Formula & Space group & System & Functional & Theoretical E$_{gap}$ [eV] \\
\hline
PtCu & Pmc21 & (110) surface, 11.4 Å film & HSE06 & 0.00 \\